At the DFT (r2SCAN) level, monoclinic YScFe<sub>2</sub>CoIr (space group Cm) shows a density of 8.63 g/cm³, an energy above competing phases of 95 meV/atom, a cohesive energy of 5.30 eV/atom and a states at Fermi level of 0.49 per eV per atom. At the DFT (r2SCAN) level, Tm5ZrMnCo9Si2 (space group R3m, rhombohedral) shows a density of 9.64 g/cm³, an energy above competing phases of 51 meV/atom and a states at Fermi level of 0.59 per eV per atom.